Simulation summary

[r2SCAN+rVV10] CdSnAs2 (space group Pbam), face: (0 2 1): A({021})/A_total from the Wulff construction = 3 %